Formula, Method, q_Bader(ads) [e], ΔΦ (after minus before adsorption) at one adsorbate per 1.05 nm² [eV], top harmonic vibrational frequency of the adsorbed species [cm^-1]
"CH3N(CH2)CHC(CH2)O on Ni-terminated δ-Ni2Si(100), indexed with b < a < c", rev-vdW-DF2, -0.80, -0.87, 3097